DFT results

## rhombohedral CdZn6Se7 in R3m, (0001)-plane biaxial strain: -0.75%
PET-OMat-S (machine-learned potential) results
volume: 24 Å3/atom